Relaxed structures from a DFT study of these cases:
- N on O's site with added F near the interface of amorphous HfO2 on amorphous In2O3
- N on O's site near the interface of amorphous HfO2 on amorphous In2O3

They can include metastable forms and reference structures, such as a clean host or a free molecule. Learned potentials proposed many of the starting structures, and made any amorphous part.

A periodic cell (Hf40In52NO157, charge +2, net moment 1 μB), relaxed in HSE06:
250
Lattice="11 0 0 0 11 0 0 0 26.2338" pbc="T T T"
O 10.866 9.441 0.018
Hf 5.238 5.46 0.142
O 10.985 4.431 0.168
Hf 7.733 8.166 0.296
O 5.754 9.475 0.293
O 9.491 7.181 0.376
O 1.045 0.809 0.533
In 9.753 0.171 0.626
O 7.656 0.851 0.72
O 3.673 6.525 0.661
In 1.585 5.646 0.842
O 2.687 3.651 0.994
O 2.661 9.634 1.156
In 0.662 2.819 1.317
In 5.696 0.387 1.401
In 4.274 8.368 1.427
O 3.744 1.259 1.588
O 8.67 9.487 1.67
O 9.848 1.889 1.875
In 7.922 2.856 1.944
O 5.522 4.811 1.996
O 6.621 7.62 1.988
In 10.641 8.436 1.961
O 1.192 7.117 2.367
In 2.084 0.173 2.451
O 6.046 2.156 2.552
In 4.168 3.179 2.591
O 0.706 4.534 2.655
O 8.256 4.72 3.079
O 0.251 10.147 3.158
O 1.238 1.915 3.297
In 6.586 6.042 3.336
O 5.67 10.324 3.302
In 7.457 9.149 3.377
O 4.138 7.793 3.458
In 10.181 5.533 3.619
O 9.568 7.583 3.637
In 10.198 1.464 3.959
O 8.192 2.024 3.975
In 2.417 6.652 3.964
O 3.332 4.676 4.061
In 6.343 1.052 4.548
O 4.258 2.204 4.542
In 1.458 3.665 4.473
O 2.691 10.691 4.555
O 6.92 7.631 4.804
O 10.291 3.472 4.894
In 4.307 9.306 4.913
O 8.01 10.485 4.867
O 0.853 5.706 5.126
In 0.869 9.758 5.131
In 8.124 3.779 5.169
O 6.287 5.128 5.22
O 2.328 8.159 5.509
In 8.972 7.71 5.649
In 4.667 3.923 5.678
O 9.057 5.657 5.684
O 10.679 0.54 5.759
O 6.6 2.611 6.024
In 3.239 1.138 6.083
O 5.1 10.946 6.132
O 1.814 2.791 6.354
O 10.562 8.913 6.533
In 6.04 6.717 6.64
In 8.93 10.583 6.707
In 10.721 4.943 6.768
O 4.745 8.364 6.904
O 4.152 5.558 6.988
O 7.883 8.64 7.189
In 2.853 7.156 7.254
O 4.201 2.701 7.425
In 0.349 1.704 7.502
O 1.962 0.153 7.586
O 10.018 3.253 7.735
O 7.472 0.459 8.003
In 6.115 2.028 7.975
O 1.481 5.46 7.962
In 5.847 9.889 7.982
In 2.88 3.979 8.414
O 9.577 5.959 8.425
O 10.079 0.133 8.454
In 0.506 9.607 8.517
O 6.537 6.602 8.665
O 7.073 3.6 8.837
O 1.872 8.005 8.833
In 8.325 7.661 9.013
O 4.915 0.543 9.079
O 1.595 2.46 9.302
In 9.046 4.027 9.434
In 0.401 6.434 9.511
In 2.799 0.718 9.553
O 10.217 8.317 9.66
O 7.077 9.459 9.683
In 6.068 5.012 9.933
In 8.507 0.276 9.966
O 4.05 4.651 9.993
O 4.336 9.15 10.296
O 1.369 10.383 10.3
O 9.496 2.154 10.566
O 10.685 4.786 10.599
In 2.401 8.693 10.921
In 0.475 2.9 11.092
In 6.01 8.198 11.08
In 5.271 0.092 11.207
O 8.027 7.412 11.211
O 7.738 4.447 11.297
O 3.588 1.203 11.439
O 1.044 7.103 11.425
O 7.151 1.008 11.55
O 5.578 6.245 11.676
O 9.249 10.225 11.729
In 9.989 8.203 11.762
O 2.007 4.231 11.987
In 3.825 5.17 12.078
In 8.323 2.693 12.349
O 5.995 9.65 12.574
O 0.97 1.567 12.685
In 7.769 5.955 12.723
In 0.352 5.412 12.776
N 2.893 9.229 12.941
O 10.258 3.597 13
In 10.719 10.964 13.019
In 2.988 2.292 13.133
O 4.643 3.53 13.101
O 9.675 6.707 13.26
O 3.681 8.221 13.289
In 7.699 10.517 13.261
O 0.121 8.996 13.367
O 9.149 1.261 13.806
O 7.18 3.152 14.113
O 4.023 5.802 14.302
O 1.647 3.634 14.451
O 6.822 5.771 14.517
O 3.656 0.92 14.59
Hf 0.095 2.479 14.611
O 8.708 9.104 14.643
O 0.843 6.248 14.675
In 2.255 10.285 14.696
Hf 5.454 4.115 14.844
O 0.527 0.412 15.031
Hf 10.528 7.915 15.039
O 6.901 0.248 15.109
Hf 4.484 7.753 15.116
Hf 7.942 2.037 15.637
Hf 2.395 5.255 15.565
O 9.623 3.38 15.67
O 6.288 8.168 15.687
O 1.311 8.653 15.682
O 3.888 9.558 15.894
O 3.657 3.672 15.993
Hf 4.916 0.491 16.143
O 9.293 6.279 16.225
O 5.932 2.44 16.28
Hf 7.296 6.615 16.435
Hf 8.084 9.87 16.435
O 9.155 0.623 16.526
O 3.321 6.962 16.527
O 0.845 2.26 16.654
O 5.783 5.219 16.684
O 10.052 9.146 16.857
Hf 9.419 4.515 17.319
Hf 0.076 0.579 17.386
O 1.707 4.85 17.393
O 6.208 10.447 17.378
O 8.028 3.042 17.52
Hf 2.149 8.339 17.488
O 3.645 0.958 17.592
Hf 2.575 2.912 17.66
O 7.811 8.175 17.724
O 1.495 10.222 17.902
Hf 6.255 3.847 18.03
O 0.602 7.296 18.192
O 7.702 5.444 18.252
O 4.424 3.236 18.561
O 10.606 4.264 18.83
Hf 9.853 8.456 18.813
O 8.45 10.196 18.777
O 10.091 1.35 19.017
O 1.515 1.477 18.966
Hf 6.533 9.506 19.095
O 3.174 8.861 19.228
Hf 1.2 5.63 19.432
O 5.82 7.679 19.45
Hf 2.92 10.968 19.397
O 2.138 3.701 19.63
O 3.122 6.124 19.619
O 9.013 7.059 19.937
O 4.974 10.585 19.872
Hf 0.247 2.723 20.131
O 6.116 4.345 20.091
O 10.465 9.703 20.249
Hf 7.116 6.263 20.296
Hf 8.922 0.414 20.407
Hf 4.085 3.472 20.518
O 7.192 1.635 20.583
Hf 4.008 7.487 20.607
O 0.495 7.228 20.729
O 3.655 1.51 20.805
O 7.175 10.067 21.031
O 0.306 4.734 21.192
O 1.921 10.542 21.22
O 9.584 2.275 21.307
O 8.425 4.973 21.32
Hf 5.627 0.599 21.533
O 5.467 6.513 21.643
Hf 7.433 3.324 21.82
Hf 0.818 8.916 21.779
O 3.2 4.55 21.938
Hf 9.867 6.384 21.886
O 1.087 2.272 21.978
O 7.784 7.427 22.031
O 5.37 2.696 22.133
O 2.751 7.841 22.144
O 9.302 10.935 22.348
O 9.985 8.361 22.684
O 4.247 10.744 22.712
Hf 2.48 0.901 22.802
Hf 8.013 9.402 22.89
Hf 1.305 4.28 23.013
O 6.47 4.624 23.236
Hf 10.22 1.572 23.254
O 0.475 6.237 23.322
O 6.754 0.157 23.476
O 8.211 2.607 23.474
Hf 6.6 6.626 23.532
Hf 4.42 4.258 23.567
O 6.162 8.659 23.698
O 0.815 0.386 23.797
O 2.955 2.686 23.794
O 10.715 3.451 23.902
O 1.124 8.823 23.887
O 8.984 6.169 23.963
Hf 2.599 7.17 24.146
O 4.662 6.234 24.241
O 2.542 5.109 24.387
Hf 5.013 10.176 24.545
O 3.132 0.319 24.841
Hf 10.428 7.728 24.761
O 8.566 8.914 24.817
O 9.321 0.95 24.987
O 3.493 8.805 24.982
Hf 7.393 1.636 25.069
In 9.37 4.504 25.168
O 5.45 1.026 25.529
O 4.902 3.727 25.481
Hf 1.737 10.029 25.549
O 6.792 6.537 25.681
O 1.215 7.178 25.693
In 3.467 2.137 25.864
O 7.859 3.438 26.107

A periodic cell (Hf40In52NO157, charge +1), relaxed in HSE06:
250
Lattice="11 0 0 0 11 0 0 0 26.2338" pbc="T T T"
O 10.867 9.506 0.043
O 9.507 7.168 0.298
Hf 7.704 8.128 0.259
O 5.787 9.46 0.307
O 10.984 4.547 0.432
Hf 5.571 5.518 0.36
O 3.862 6.455 0.529
In 9.821 0.242 0.634
O 1.054 0.859 0.575
In 1.779 5.682 0.614
O 7.739 0.856 0.742
O 2.719 3.679 0.999
O 2.736 9.725 1.113
In 5.745 0.348 1.416
In 0.773 2.896 1.412
In 4.21 8.314 1.362
O 3.804 1.295 1.622
O 6.529 7.114 1.64
O 8.649 9.333 1.715
O 9.917 1.962 1.912
In 10.726 8.342 1.924
In 7.962 2.853 2.043
O 5.589 4.615 2.128
O 1.506 7.257 2.078
In 2.13 0.177 2.466
O 6.143 2.026 2.644
In 4.229 3.08 2.715
O 1.042 4.779 2.905
O 8.317 4.704 3
O 0.232 10.181 3.094
O 1.382 1.972 3.289
O 4.202 7.594 3.34
O 5.682 10.227 3.279
In 6.606 5.894 3.443
In 7.498 9.205 3.388
In 10.183 5.33 3.619
In 2.371 6.47 3.784
O 10.064 7.436 3.754
In 10.321 1.45 3.931
O 8.287 2.004 4.117
O 3.527 4.511 4.184
O 7.211 7.552 4.481
O 2.717 10.579 4.502
In 6.39 0.968 4.581
O 4.415 2.01 4.667
In 1.61 3.628 4.654
O 10.473 3.429 4.778
In 4.238 9.056 4.837
In 0.835 9.609 5.044
O 7.911 10.426 5.01
O 2.255 8.057 5.292
O 6.454 4.982 5.418
In 8.349 3.559 5.552
O 1.314 5.597 5.573
In 8.994 7.512 5.643
O 10.748 0.48 5.694
O 9.254 5.483 5.672
In 4.833 3.71 5.829
In 3.272 0.88 6.121
O 5.151 10.673 6.182
O 6.747 2.358 6.256
O 1.906 2.566 6.413
O 10.392 8.9 6.46
O 4.667 7.884 6.582
In 9.044 10.563 6.686
In 10.789 4.96 7.01
In 2.658 6.706 6.974
In 6.048 6.316 7.133
O 4.207 5.184 7.237
O 7.609 7.874 7.171
O 9.681 3.117 7.433
In 0.411 1.614 7.499
O 4.268 2.311 7.494
O 1.981 10.908 7.559
In 5.813 9.306 7.774
In 6.07 1.352 7.917
O 1.582 4.984 8.14
O 7.513 10.756 8.211
O 10.259 0.107 8.348
O 10.095 6.46 8.303
In 2.994 3.588 8.529
O 1.708 7.644 8.536
In 0.406 9.21 8.521
O 7.268 5.149 8.614
O 4.832 10.864 9.035
In 8.285 7.169 9.076
O 5.959 7.681 9.07
In 8.715 3.513 9.332
O 1.547 2.147 9.353
In 2.707 0.317 9.534
O 6.704 2.363 9.607
In 0.716 6.033 9.711
O 9.59 8.886 9.665
O 10.45 4.358 9.998
In 8.925 10.901 9.974
O 4.047 4.134 10.192
In 6.027 4.416 10.173
O 1.385 9.943 10.315
O 9.413 1.85 10.627
In 5.621 0.593 10.874
In 0.394 2.9 11.102
O 3.412 7.266 11.102
O 7.963 7.25 11.139
In 5.412 7.887 11.062
O 3.663 1.025 11.262
O 7.798 4.23 11.306
O 0.394 7.132 11.421
O 6.376 9.669 11.425
O 1.625 4.74 11.545
O 5.689 5.908 11.713
In 9.656 8.273 11.794
In 1.92 8.561 11.75
In 3.607 5.337 11.962
O 9.005 10.297 12.012
O 6.816 1.139 12.38
In 8.305 2.572 12.426
In 7.683 5.847 12.662
O 1.06 1.703 12.768
In 3.124 2.087 12.939
O 10.193 3.691 12.881
In 0.2 5.522 12.976
O 4.383 3.659 13.103
O 4.484 9.158 13.116
O 0.163 9.012 13.294
In 7.152 10.27 13.286
O 9.47 6.808 13.41
N 3.067 9.05 13.423
In 10.267 10.827 13.607
O 9.266 1.568 14.034
O 7.123 3.268 14.163
O 3.917 6.051 14.192
O 1.47 4.076 14.282
O 6.757 5.768 14.481
O 3.708 0.998 14.599
Hf 0.128 2.664 14.569
O 8.797 9.445 14.625
In 2.239 10.462 14.731
Hf 5.38 4.215 14.788
O 0.771 6.493 14.78
Hf 4.306 8.021 14.829
O 6.883 0.307 15.144
O 0.526 0.576 15.149
Hf 10.438 7.981 15.141
O 6.241 8.28 15.115
Hf 2.389 5.459 15.548
Hf 7.939 2.188 15.652
O 9.638 3.581 15.687
O 1.15 8.945 15.743
O 3.558 3.819 15.939
O 3.826 9.726 16.143
Hf 4.902 0.638 16.234
O 9.13 6.466 16.192
O 5.87 2.587 16.284
Hf 7.105 6.809 16.269
O 3.252 7.165 16.414
Hf 8.085 10.059 16.522
O 9.183 0.777 16.617
O 0.913 2.496 16.59
O 5.666 5.364 16.633
O 9.85 9.011 16.937
Hf 9.335 4.737 17.296
Hf 0.104 0.874 17.439
O 1.747 5.04 17.413
Hf 2.254 8.613 17.39
O 7.987 3.232 17.501
O 7.254 8.429 17.482
O 6.299 10.87 17.506
O 3.568 1.117 17.628
Hf 2.568 3.126 17.674
Hf 6.205 4.027 17.991
O 0.736 7.46 18.119
O 1.275 10.357 18.071
O 7.596 5.649 18.205
O 4.399 3.406 18.573
O 10.585 4.477 18.779
O 8.525 10.211 18.818
O 10.045 1.581 19.049
O 1.473 1.705 18.966
Hf 10.153 8.642 18.966
Hf 6.54 9.691 19.101
O 3.169 9.078 19.205
Hf 2.893 0.17 19.443
Hf 1.229 5.821 19.352
O 5.804 7.896 19.489
O 3.147 6.281 19.625
O 2.126 3.901 19.657
O 8.976 7.321 19.823
O 4.953 10.755 19.917
Hf 0.209 2.962 20.149
O 6.118 4.493 20.067
Hf 7.119 6.429 20.207
Hf 8.937 0.565 20.444
O 10.51 10 20.395
Hf 4.094 3.681 20.542
O 7.211 1.804 20.622
O 0.41 7.525 20.584
Hf 4.006 7.694 20.556
O 3.643 1.71 20.814
O 7.192 10.252 21.045
O 0.274 4.952 21.166
O 8.429 5.162 21.258
O 1.942 10.751 21.263
O 9.587 2.471 21.351
Hf 5.635 0.783 21.545
O 5.454 6.638 21.527
Hf 7.444 3.51 21.836
Hf 0.849 9.124 21.821
Hf 9.873 6.566 21.856
O 1.087 2.495 22.003
O 3.19 4.713 21.993
O 7.801 7.576 22.018
O 5.375 2.867 22.134
O 2.745 8.087 22.076
O 9.275 0.146 22.411
O 9.991 8.534 22.68
Hf 2.493 1.105 22.837
O 4.261 10.953 22.753
Hf 8.023 9.566 22.909
Hf 1.31 4.474 23.004
O 0.671 6.502 23.141
O 6.452 4.798 23.196
Hf 10.232 1.792 23.289
Hf 6.444 6.819 23.385
O 6.773 0.318 23.533
O 8.204 2.774 23.51
Hf 4.427 4.417 23.636
O 6.13 8.851 23.624
O 0.825 0.595 23.815
O 3.021 2.833 23.839
O 9.267 6.258 23.92
O 1.127 9.036 23.887
O 10.758 3.663 23.998
O 4.532 6.454 23.981
Hf 2.591 7.314 24.049
O 2.484 5.231 24.492
Hf 5.015 10.315 24.555
Hf 10.445 7.874 24.726
O 8.547 9.001 24.822
O 3.15 0.468 24.885
O 3.489 8.938 24.948
O 9.376 1.134 25.032
Hf 7.448 1.767 25.11
In 9.425 4.716 25.334
O 6.869 6.575 25.412
O 5 3.906 25.522
O 5.502 1.124 25.611
O 1.224 7.292 25.613
Hf 1.757 10.166 25.562
In 3.588 2.266 25.899
O 7.879 3.572 26.193

A periodic cell (Hf40In52NO157, charge +1, net moment 2 μB), relaxed in HSE06:
250
Lattice="11 0 0 0 11 0 0 0 26.2338" pbc="T T T"
O 10.883 9.496 0.03
Hf 5.531 5.532 0.344
O 9.52 7.18 0.316
Hf 7.719 8.122 0.251
O 5.792 9.466 0.288
O 10.988 4.54 0.403
O 3.836 6.479 0.539
In 9.835 0.233 0.636
O 1.052 0.855 0.566
In 1.764 5.692 0.64
O 7.74 0.844 0.737
O 2.712 3.681 0.995
O 2.747 9.716 1.105
In 5.731 0.36 1.393
In 0.761 2.897 1.406
In 4.24 8.325 1.396
O 3.786 1.296 1.6
O 6.483 7.154 1.634
O 8.64 9.339 1.705
O 9.905 1.967 1.902
In 10.708 8.348 1.926
In 7.948 2.86 2.033
O 5.559 4.639 2.115
O 1.483 7.263 2.099
In 2.11 0.174 2.449
O 6.115 2.045 2.617
In 4.195 3.097 2.69
O 1 4.78 2.889
O 8.275 4.713 3.021
O 0.206 10.189 3.085
O 5.642 10.235 3.245
O 1.357 1.974 3.287
In 6.562 5.929 3.433
O 4.184 7.611 3.38
In 7.469 9.23 3.367
In 10.153 5.354 3.616
In 2.346 6.489 3.806
O 10.035 7.455 3.762
In 10.291 1.465 3.928
O 8.256 2.017 4.095
O 3.478 4.545 4.166
O 7.18 7.583 4.473
O 2.665 10.593 4.501
In 6.336 0.991 4.551
O 4.354 2.051 4.636
In 1.57 3.639 4.645
O 10.431 3.45 4.772
In 4.202 9.094 4.86
O 7.87 10.46 4.972
In 0.785 9.623 5.05
O 2.215 8.078 5.317
O 6.396 5.041 5.406
In 8.299 3.596 5.502
O 1.268 5.613 5.571
In 8.945 7.53 5.649
O 10.694 0.487 5.694
O 9.213 5.503 5.673
In 4.777 3.766 5.798
In 3.198 0.92 6.105
O 6.686 2.422 6.197
O 5.082 10.733 6.15
O 1.814 2.573 6.412
O 10.341 8.913 6.473
O 4.62 7.958 6.632
In 8.983 10.581 6.669
In 10.747 4.955 6.997
In 2.59 6.754 7.002
In 5.999 6.37 7.118
O 4.157 5.249 7.225
O 7.563 7.878 7.19
O 4.205 2.393 7.445
O 9.634 3.131 7.437
In 0.333 1.599 7.523
O 1.891 10.929 7.564
In 5.997 1.395 7.829
In 5.724 9.368 7.849
O 1.539 5.027 8.139
O 7.405 10.796 8.086
O 10.038 6.438 8.323
O 10.13 0.11 8.391
In 2.959 3.64 8.534
O 7.244 5.196 8.613
O 1.654 7.691 8.596
In 0.327 9.264 8.557
O 4.726 10.987 8.962
In 8.237 7.183 9.09
O 5.902 7.723 9.132
In 8.682 3.52 9.334
O 1.522 2.176 9.353
In 2.678 0.351 9.528
O 6.602 2.436 9.553
In 0.644 6.044 9.714
O 9.522 8.871 9.71
O 10.433 4.335 10.02
In 8.649 10.827 10.006
O 4.017 4.227 10.186
In 6.005 4.524 10.17
O 1.333 10.017 10.342
O 9.282 1.826 10.613
In 5.618 0.882 10.786
O 6.665 10.066 10.876
In 0.373 2.869 11.095
O 7.851 7.308 11.203
In 5.696 8.056 11.173
O 3.644 1.04 11.277
O 7.776 4.3 11.316
O 0.352 7.17 11.418
O 1.646 4.831 11.533
O 3.522 7.548 11.45
O 5.658 5.947 11.72
In 9.593 8.269 11.84
In 1.804 8.662 11.778
In 3.621 5.395 12.005
O 8.986 10.294 12.098
In 8.298 2.635 12.414
O 6.683 1.313 12.482
O 1.094 1.728 12.743
In 7.586 5.861 12.787
O 10.227 3.678 12.861
In 3.143 2.132 12.955
In 0.186 5.518 12.954
O 4.449 3.662 13.111
O 5.755 8.785 13.192
In 7.088 10.371 13.15
O 0.178 9.01 13.29
O 9.434 6.763 13.418
N 3.165 8.847 13.486
In 10.192 10.791 13.702
O 9.258 1.606 13.999
O 7.248 3.639 14.213
O 3.941 5.995 14.166
O 1.528 4.052 14.275
O 3.703 0.931 14.544
Hf 0.182 2.645 14.541
O 6.485 6.222 14.565
O 0.771 6.467 14.74
O 8.831 9.353 14.664
Hf 5.358 4.316 14.819
Hf 4.747 7.904 14.782
In 2.291 10.403 14.788
O 6.928 0.337 15.125
O 0.554 0.532 15.101
Hf 10.469 7.982 15.161
Hf 2.405 5.497 15.532
Hf 7.966 2.219 15.6
O 9.718 3.582 15.667
O 1.249 8.841 15.681
O 3.601 3.853 15.932
O 6.351 8.47 15.871
O 3.94 9.701 15.981
Hf 4.968 0.585 16.182
O 5.921 2.579 16.224
O 9.213 6.463 16.246
O 3.402 7.17 16.328
O 9.18 0.79 16.54
Hf 7.215 6.813 16.533
Hf 8.091 10.035 16.509
O 0.956 2.424 16.567
O 5.77 5.317 16.714
O 10.041 9.251 16.893
Hf 9.422 4.673 17.296
Hf 0.134 0.786 17.398
O 1.761 5.039 17.384
Hf 2.311 8.515 17.37
O 8.058 3.182 17.479
O 6.279 10.704 17.483
O 3.684 1.124 17.596
Hf 2.601 3.109 17.65
O 7.861 8.327 17.819
O 1.529 10.398 17.863
Hf 6.273 3.947 18.021
O 0.706 7.469 18.099
O 7.69 5.569 18.275
O 4.436 3.392 18.558
O 10.644 4.422 18.782
O 8.516 10.358 18.798
O 1.533 1.665 18.935
Hf 9.966 8.586 18.854
O 10.118 1.541 19.028
Hf 6.599 9.653 19.141
O 3.216 9.04 19.159
Hf 2.954 0.135 19.376
Hf 1.237 5.811 19.365
O 5.856 7.821 19.385
O 2.168 3.879 19.632
O 3.156 6.291 19.57
O 9.056 7.185 19.932
O 4.994 10.688 19.93
Hf 0.274 2.909 20.137
O 6.147 4.445 20.089
Hf 7.156 6.381 20.254
O 10.518 9.895 20.265
Hf 8.98 0.566 20.428
Hf 4.123 3.627 20.533
Hf 4.038 7.677 20.52
O 7.237 1.77 20.611
O 0.488 7.428 20.608
O 3.693 1.665 20.787
O 7.231 10.208 21.053
O 0.314 4.89 21.165
O 1.955 10.715 21.206
O 9.633 2.43 21.339
O 8.452 5.101 21.3
O 5.482 6.654 21.517
Hf 5.666 0.741 21.557
Hf 7.457 3.466 21.848
Hf 0.862 9.072 21.752
Hf 9.921 6.505 21.853
O 1.133 2.445 21.984
O 3.231 4.686 21.97
O 7.813 7.543 22.032
O 2.781 8.053 22.047
O 5.399 2.816 22.15
O 9.345 0.085 22.38
O 10.021 8.487 22.653
O 4.279 10.909 22.739
Hf 2.514 1.051 22.811
Hf 8.063 9.528 22.899
Hf 1.351 4.423 23.002
O 6.46 4.776 23.185
O 0.698 6.441 23.155
Hf 10.261 1.742 23.283
Hf 6.465 6.798 23.404
O 6.8 0.296 23.508
O 8.242 2.749 23.513
Hf 4.444 4.387 23.631
O 6.16 8.828 23.634
O 0.854 0.558 23.81
O 3.026 2.802 23.815
O 1.145 8.999 23.848
O 9.284 6.232 23.934
O 10.794 3.61 23.986
O 4.559 6.427 23.993
Hf 2.605 7.285 24.028
O 2.52 5.201 24.475
Hf 5.027 10.285 24.555
Hf 10.466 7.847 24.718
O 8.573 8.973 24.811
O 3.164 0.443 24.873
O 3.499 8.918 24.924
O 9.387 1.079 25.013
Hf 7.463 1.733 25.104
In 9.437 4.659 25.294
O 6.885 6.551 25.426
O 4.992 3.897 25.528
Hf 1.769 10.131 25.538
O 5.509 1.116 25.582
O 1.246 7.284 25.606
In 3.572 2.252 25.884
O 7.9 3.533 26.177

A periodic cell (Hf40In52NO157, net moment 1 μB), relaxed in HSE06:
250
Lattice="11 0 0 0 11 0 0 0 26.2338" pbc="T T T"
O 10.878 9.498 0.028
Hf 7.721 8.12 0.243
O 9.523 7.169 0.3
O 5.794 9.464 0.294
O 0.001 4.543 0.401
Hf 5.559 5.519 0.351
O 3.864 6.468 0.533
In 9.838 0.235 0.641
O 1.049 0.854 0.578
In 1.791 5.683 0.583
O 7.742 0.849 0.746
O 2.717 3.676 0.999
O 2.746 9.708 1.107
In 5.732 0.354 1.402
In 0.764 2.904 1.427
In 4.242 8.316 1.39
O 3.786 1.29 1.611
O 6.5 7.14 1.631
O 8.643 9.326 1.703
O 9.904 1.966 1.919
In 10.721 8.323 1.912
In 7.946 2.86 2.04
O 5.574 4.623 2.123
O 1.493 7.223 2.076
In 2.108 0.165 2.454
O 6.12 2.032 2.631
In 4.203 3.086 2.702
O 1.003 4.743 2.903
O 8.3 4.732 2.96
O 0.218 10.157 3.071
O 1.356 1.957 3.299
O 5.641 10.227 3.253
In 6.589 5.91 3.435
O 4.188 7.603 3.371
In 7.469 9.224 3.363
In 10.161 5.328 3.622
In 2.352 6.465 3.791
O 10.067 7.433 3.759
In 10.283 1.47 3.947
O 8.249 2.046 4.117
O 3.491 4.528 4.17
O 7.202 7.571 4.46
O 2.662 10.584 4.514
In 6.339 0.984 4.573
O 4.362 2.035 4.653
In 1.583 3.619 4.659
O 10.444 3.436 4.8
In 4.2 9.079 4.862
In 0.783 9.598 5.036
O 7.884 10.47 4.954
O 2.223 8.058 5.296
O 6.421 5.015 5.41
In 8.304 3.575 5.571
O 1.285 5.595 5.57
In 8.969 7.51 5.639
O 10.694 0.471 5.693
O 9.225 5.482 5.666
In 4.795 3.746 5.813
In 3.2 0.897 6.129
O 6.686 2.392 6.24
O 5.071 10.706 6.167
O 1.818 2.551 6.425
O 10.35 8.903 6.458
O 4.623 7.939 6.633
In 8.981 10.55 6.669
In 10.764 4.942 6.998
In 2.612 6.74 6.991
In 6.016 6.356 7.143
O 4.174 5.231 7.218
O 7.594 7.858 7.165
O 9.637 3.119 7.445
In 0.331 1.581 7.53
O 4.206 2.369 7.458
O 1.885 10.922 7.604
In 5.988 1.377 7.885
In 5.709 9.35 7.873
O 1.557 5.016 8.137
O 7.392 10.766 8.072
O 10.053 6.426 8.303
O 10.114 0.105 8.388
In 2.962 3.62 8.546
O 1.647 7.689 8.547
O 7.266 5.144 8.608
In 0.362 9.287 8.569
O 4.702 10.964 9.006
In 8.258 7.175 9.078
O 5.966 7.675 9.095
O 1.507 2.17 9.364
In 8.702 3.501 9.355
In 2.665 0.358 9.59
O 6.611 2.369 9.613
In 0.667 6.062 9.695
O 9.558 8.858 9.687
O 10.445 4.358 10.008
In 8.616 10.796 9.999
O 4.049 4.182 10.172
In 6.035 4.467 10.18
O 1.366 9.973 10.386
O 9.315 1.803 10.623
O 6.677 10 10.838
In 5.591 0.8 10.869
In 0.36 2.887 11.097
O 3.591 7.387 11.146
O 7.908 7.305 11.18
In 5.677 7.991 11.154
O 3.616 1.101 11.335
O 7.821 4.244 11.308
O 0.452 7.162 11.421
O 1.665 4.745 11.541
O 5.736 5.889 11.725
In 9.673 8.263 11.812
In 2.016 8.566 11.752
In 3.655 5.411 11.938
O 9.03 10.288 12.062
In 8.285 2.576 12.431
O 6.739 1.183 12.502
O 0.981 1.599 12.731
In 7.661 5.848 12.735
O 10.241 3.671 12.869
In 0.222 5.508 12.942
In 3.067 2.207 13.024
O 4.433 3.701 13.106
O 5.717 8.76 13.173
In 7.188 10.256 13.226
O 0.123 9.025 13.305
In 10.494 10.987 13.332
O 9.489 6.752 13.372
N 3.041 9.022 13.519
O 9.277 1.564 14.008
O 7.209 3.511 14.175
O 1.585 3.955 14.241
O 3.968 6.066 14.164
O 3.686 1.043 14.614
Hf 0.131 2.66 14.597
O 6.666 6.071 14.551
O 0.772 6.449 14.731
O 8.701 9.273 14.675
Hf 5.388 4.332 14.796
Hf 4.562 8.036 14.764
In 2.276 10.468 14.811
O 0.524 0.56 15.122
Hf 10.45 8.046 15.105
O 6.901 0.358 15.151
Hf 2.415 5.507 15.517
Hf 7.943 2.212 15.609
O 9.688 3.624 15.655
O 1.215 8.854 15.697
O 3.603 3.879 15.936
O 6.2 8.433 15.854
O 3.872 9.76 16.094
Hf 4.941 0.62 16.207
O 5.912 2.609 16.26
O 9.226 6.509 16.252
O 3.336 7.189 16.329
Hf 7.179 6.836 16.447
Hf 8.088 10.068 16.48
O 9.15 0.829 16.581
O 0.907 2.456 16.602
O 5.732 5.358 16.69
O 10.043 9.343 16.883
Hf 9.403 4.73 17.289
Hf 0.097 0.786 17.397
O 1.743 5.063 17.37
Hf 2.275 8.554 17.369
O 8.044 3.233 17.47
O 6.272 10.725 17.488
O 3.672 1.174 17.635
Hf 2.583 3.135 17.649
O 7.841 8.368 17.766
O 1.513 10.429 17.883
Hf 6.249 3.99 17.994
O 0.675 7.5 18.13
O 7.658 5.615 18.246
O 4.412 3.449 18.56
O 10.619 4.454 18.789
Hf 9.925 8.615 18.812
O 8.503 10.368 18.823
O 10.099 1.553 19.044
O 1.513 1.686 18.951
Hf 6.589 9.67 19.125
O 3.18 9.056 19.187
Hf 2.933 0.159 19.377
Hf 1.218 5.833 19.362
O 5.847 7.841 19.385
O 2.146 3.902 19.634
O 3.146 6.293 19.579
O 9.05 7.2 19.915
O 4.98 10.707 19.925
Hf 0.255 2.929 20.134
O 6.148 4.457 20.084
Hf 7.151 6.394 20.227
O 10.512 9.888 20.254
Hf 8.967 0.578 20.437
Hf 4.109 3.657 20.529
Hf 4.029 7.689 20.51
O 7.228 1.782 20.62
O 0.497 7.413 20.646
O 3.685 1.691 20.788
O 7.209 10.225 21.062
O 0.297 4.898 21.181
O 1.94 10.741 21.219
O 9.617 2.451 21.349
O 8.439 5.121 21.296
Hf 5.648 0.758 21.543
O 5.479 6.657 21.506
Hf 0.851 9.085 21.737
Hf 7.449 3.482 21.844
Hf 9.912 6.519 21.845
O 1.116 2.459 21.994
O 3.213 4.699 21.983
O 7.807 7.564 22.024
O 2.784 8.068 22.046
O 5.388 2.838 22.148
O 9.344 0.093 22.384
O 10.017 8.499 22.651
O 4.275 10.93 22.746
Hf 2.499 1.064 22.817
Hf 8.054 9.538 22.896
Hf 1.336 4.435 23.009
O 6.457 4.782 23.195
O 0.685 6.451 23.18
Hf 10.251 1.76 23.286
Hf 6.457 6.806 23.385
O 6.797 0.302 23.527
O 8.227 2.752 23.513
Hf 4.44 4.393 23.632
O 6.155 8.834 23.639
O 0.846 0.581 23.828
O 3.02 2.811 23.825
O 1.143 9.018 23.836
O 9.274 6.242 23.928
O 10.779 3.625 23.996
O 4.547 6.435 23.971
Hf 2.607 7.302 24.013
O 2.507 5.214 24.496
Hf 5.028 10.297 24.553
Hf 10.47 7.854 24.703
O 8.574 8.98 24.809
O 3.16 0.445 24.882
O 3.502 8.924 24.92
O 9.384 1.095 25.023
Hf 7.46 1.74 25.107
In 9.433 4.685 25.311
O 6.88 6.557 25.415
O 4.992 3.898 25.528
Hf 1.767 10.126 25.54
O 5.506 1.121 25.597
O 1.259 7.321 25.605
In 3.571 2.251 25.89
O 7.891 3.549 26.182
